Calculated properties

compound; space group; case; theory; remark; result
theta-tantalum(III) nitride(11-20) slab; -; 5.9 Å thick layer; GGA-PBEsol; -; "⟨dNN⟩ 2.102 Å; height difference between the highest and lowest nuclei in the film 4.177 Å; shortest interatomic distance d_min 2.047 Å"
Mn1 Rb1 Sb1(100) slab; P4/nmm; 6.9 Å thick layer; GGA-PBEsol; not the ground state; "⟨dNN⟩ 2.868 Å; height difference between the highest and lowest nuclei in the film 5.559 Å; shortest interatomic distance d_min 2.583 Å"
3R-MoSe2; R3m; sheet, 5 layers; PBE+D3(BJ); -; "⟨dNN⟩ 2.529 Å; separation of the outermost nuclei along the surface normal 28.73 Å; average layer-to-layer distance 6.344 Å"
ordered Hf0.5Ti0.5O2(100) slab; C2/m; 10.0 Å thick layer; GGA-PBEsol; -; "⟨dNN⟩ 1.963 Å; height difference between the highest and lowest nuclei in the film 8.867 Å; shortest interatomic distance d_min 1.908 Å"
TiIrSi2; P21/m; (001) surface, 12.0 Å film; GGA-PBEsol; -; "⟨dNN⟩ 2.406 Å; height difference between the highest and lowest nuclei in the film 11.26 Å; shortest interatomic distance d_min 2.365 Å"
Li1 Zn1; -; (111)-oriented film, thickness ≈ 14 Å, Pd substituted for the outermost Li; GGA-PBE; -; "⟨dNN⟩ 2.531 Å; separation of the outermost nuclei along the surface normal 12.43 Å; dNN between a substituted site and the rest of the film 2.362 Å"
D022 NbPd3(100) slab; I4/mmm; 3.9 Å thick layer; GGA-PBEsol; -; "⟨dNN⟩ 2.605 Å; height difference between the highest and lowest nuclei in the film 2.323 Å; shortest interatomic distance d_min 2.567 Å"
Hf3 Sc1(0001) slab; P63/mmc; 7.6 Å thick layer; GGA-PBE; -; "⟨dNN⟩ 3.063 Å; height difference between the highest and lowest nuclei in the film 5.061 Å; shortest interatomic distance d_min 3.042 Å"
1T-hafnium(IV) sulfide; P-3m1; 2D sheet, layer count 1; PBE+D3(BJ); -; "⟨dNN⟩ 2.541 Å; separation of the outermost nuclei along the surface normal 2.908 Å; cell length a 3.609 Å"
B1 common salt(110) slab; -; 10.1 Å thick layer; GGA-PBE; -; "⟨dNN⟩ 2.766 Å; height difference between the highest and lowest nuclei in the film 8.062 Å; shortest interatomic distance d_min 2.714 Å"
Ge1 Sc2 Te4(100) slab; I-4m2; 8.9 Å thick layer; GGA-PBE; -; "⟨dNN⟩ 2.827 Å; height difference between the highest and lowest nuclei in the film 6.920 Å; shortest interatomic distance d_min 2.761 Å"
Ba1 Ca2 Sb2(11-20) slab; P-3m1; 5.1 Å thick layer; LDA; -; "⟨dNN⟩ 3.082 Å; height difference between the highest and lowest nuclei in the film 2.488 Å; shortest interatomic distance d_min 3.015 Å"
Ir3 Ni2(100) slab; C2/m; 3.8 Å thick layer; GGA-PBEsol; -; "⟨dNN⟩ 2.507 Å; height difference between the highest and lowest nuclei in the film 2.713 Å; shortest interatomic distance d_min 2.503 Å"
S1 Se3 Sn1 Ti1; Pm; 2D sheet, 3-layer slab; PBE+D3(BJ); -; "⟨dNN⟩ 2.539 Å; separation of the outermost nuclei along the surface normal 15.11 Å; average layer-to-layer distance 5.971 Å"
GeSb2Te4; R3m; sheet, 2 layers; rev-vdW-DF2; -; "⟨dNN⟩ 2.977 Å; separation of the outermost nuclei along the surface normal 25.08 Å; average layer-to-layer distance 13.99 Å"
Al1 As1 Ni2(100) slab; Pmn21; 5.3 Å thick layer; GGA-PBE; -; "⟨dNN⟩ 2.356 Å; height difference between the highest and lowest nuclei in the film 3.790 Å; shortest interatomic distance d_min 2.328 Å"
cobalt metal; -; (0001)-oriented film, thickness ≈ 12 Å, Rh substituted for the outermost Co; GGA-PBE; -; "⟨dNN⟩ 2.475 Å; separation of the outermost nuclei along the surface normal 10.30 Å; dNN between a substituted site and the rest of the film 2.578 Å"
ordered CdS0.5Se0.5(11-20) slab; R-3m; 5.9 Å thick layer; r²SCAN; -; "⟨dNN⟩ 2.713 Å; height difference between the highest and lowest nuclei in the film 4.037 Å; shortest interatomic distance d_min 2.665 Å"
Hg2SeTe; P3m1; (11-20) surface, 6.9 Å film; GGA-PBE; -; "⟨dNN⟩ 2.702 Å; height difference between the highest and lowest nuclei in the film 5.064 Å; shortest interatomic distance d_min 2.632 Å"
Al2 Ga2 In1 P5(100) slab; Imm2; 3.9 Å thick layer; LDA; -; "⟨dNN⟩ 2.296 Å; height difference between the highest and lowest nuclei in the film 2.682 Å; shortest interatomic distance d_min 2.264 Å"
hexagonal zinc monoselenide(10-10) slab; -; 13.8 Å thick layer; GGA-PBEsol; -; "⟨dNN⟩ 2.401 Å; height difference between the highest and lowest nuclei in the film 11.90 Å; shortest interatomic distance d_min 2.322 Å"
Co1 Ni1 Si4(11-20) slab; R-3m; 5.7 Å thick layer; GGA-PBEsol; -; "⟨dNN⟩ 2.288 Å; height difference between the highest and lowest nuclei in the film 3.820 Å; shortest interatomic distance d_min 2.270 Å"
chromatite (calcium chromate(VI)); -; (110) surface plane, 5.2 Å thick layer; GGA-PBE; doubtful; "⟨dNN⟩ 1.768 Å; height difference between the highest and lowest nuclei in the film 4.602 Å; shortest interatomic distance d_min 1.638 Å"
tin(IV) oxide; P63mc; 2D sheet, layer count 1; r2SCAN+D3(BJ); -; "⟨dNN⟩ 2.095 Å; separation of the outermost nuclei along the surface normal 1.992 Å; cell length a 3.192 Å"